DFT results

defect chalcopyrite zinc aluminum selenide, samarium substituting for zinc, growth conditions giving the lowest defect formation energy
functional: r2SCAN with HSE06 band edges
energy of formation for net charge +1 with the electron chemical potential at the VBM: -0.47 eV
energy of formation for net charge -1 with the electron chemical potential at the VBM: 5.50 eV
energy of formation for net charge -2 with the electron chemical potential at the VBM: 9.39 eV
energy of formation for net charge -3 with the electron chemical potential at the VBM: 12.89 eV